crystal	symmetry	case	theory	remark	result
TaSi2C3	P3m1	-	SevenNet-0 (machine-learned potential)	-	bulk modulus 207 GPa
Mo2SSe3	P-3m1	P-3m1 ordering, 20% unlike pairs	DFT-HSE06	-	calculated VBM–CBM gap 0.92 eV
CrMnGe2	Fm-3m	-	MACE-MPA-0 (machine-learned potential)	-	bulk modulus 54 GPa
Sn3CuO4	Fmm2	-	r²SCAN+D3(BJ)	-	hole effective mass mh* harmonically averaged over directions 1.178 mₑ; largest local spin magnetic moment μ_spin 0.569 μB
SnCdO3	C2/m	-1% biaxial strain parallel to (010)	DFT-PBE	-	atomic volume 14.4 A^3/atom
HgCdS2	P-4m2	ε_[110] = -1%, uniaxial	TPSS	-	calculated VBM–CBM gap 0.43 eV
MoMnN2	P-6m2	-	SevenNet-l3i5 (machine-learned potential)	-	atomic volume 9.5 A^3/atom
MgCdZn4O6	P2/m	+1.6% biaxial strain in the (001) plane, other dimensions held	DFT-r2SCAN	-	average nearest-neighbor distance 2.157 angstrom; distance from magnesium to the closest atom in its first coordination shell 2.179 angstrom; first-shell Mg bond distance (max.) 2.191 angstrom
TiZrPb2O6	I4mm	-	DFT-PBE	-	a 5.701 angstrom; mass density 7.663 g/cc; average nearest-neighbor distance 2.053 angstrom; minimum pair distance r_min around Pb sites 2.547 angstrom
PtVSe4	P2/m	-	revTPSS	-	calculated VBM–CBM gap 0.00 eV
Sb2SeTe2	-	isolated sheet, biaxial strain ε∥ = -1.5%	DFT-HSE06	-	calculated VBM–CBM gap 1.14 eV
Cd4RbP3	R-3m	-	PET-OMat-S (machine-learned potential)	-	minimum optical phonon frequency ω_min at the Γ point (imaginary modes negative) 38.16 cm⁻¹
Ni2PtCoSi4	Pm	-	DFT-r2SCAN	-	density of electronic states g(E) within roughly 0.2 eV on either side of the Fermi level 0.278 states/eV per atom
Co2Na2Si2O7	Ama2	-	PBE+U	-	a 13.82 angstrom; b 9.446 angstrom; length of lattice vector c 5.156 angstrom
YKS2	R-3m	ε_[1-100] = +3%, uniaxial	GW (G0W0 from PBE)	-	calculated minimum direct band gap 4.570 eV
GaScO3	R-3	-	TPSS	doubtful: it includes the strain energy of another functional's geometry	formation energy per atom -2.73 eV atom⁻¹
YSi2NbO8	I-4m2	-	DFT-PBEsol	-	atomic volume 11.0 A^3/atom
HfZr4O10	R-3m	at 5 GPa	DFT-PBE	-	calculated VBM–CBM gap 3.38 eV
InSc5N6	P2/m	ε_[010] = +1%, uniaxial	PBEsol0	-	calculated VBM–CBM gap 2.18 eV
Sn3Ag5Co4	P3m1	-	MACE-MPA-0 (machine-learned potential)	-	minimum optical phonon frequency ω_min at the Γ point (imaginary modes negative) 32.91 cm⁻¹
ZnBe2H6	C222	-	GLLB-SC	-	calculated minimum direct band gap 8.712 eV
MnMg4O5	I4/mmm	-	DFT-PBEsol	-	magnetic moment 0.47 μB/atom
TaTiSi2	Pmm2	-	DFT-PBE	doubtful: it includes the strain energy of another functional's geometry	formation energy per atom -0.39 eV atom⁻¹
TaBa2ScO6	Amm2	lattice fixed to that of ScPb2TaO6	TPSS	doubtful	hole effective mass mh* harmonically averaged over directions 1.633 mₑ
WTiO5	I4mm	-	DFT (LDA)	doubtful	conduction-band effective mass 0.37 mₑ
NbZr2HfO8	Cm	-	DFT-r2SCAN	-	calculated VBM–CBM gap 0.00 eV
In3AlAs4	Cm	-	DFT-PBE	-	atomic volume 27.8 A^3/atom
Mo3W2Nb	Cmm2	-3% biaxial strain parallel to (010)	DFT-r2SCAN	-	atomic volume 15.6 A^3/atom
TiCoLa2S6	P4/mmm	-	MACE-MPA-0 (machine-learned potential)	-	bulk modulus 82 GPa
IrRuLi4O6	C2	-	DFT-PBE	-	magnetic moment 0.25 μB/atom
BaSrAsCl	P4/mmm	-	DFT-PBEsol	-	a 4.462 angstrom; length of lattice vector c 6.340 angstrom; mass density 4.410 g/cc; average nearest-neighbor distance 3.155 angstrom
Ga2Fe3Mo3C2	P-4m2	-	RPBE	-	density of electronic states g(E) within roughly 0.2 eV on either side of the Fermi level 0.815 states/eV per atom; spin polarization near the Fermi level -27.38 %; largest local spin magnetic moment μ_spin 1.924 μB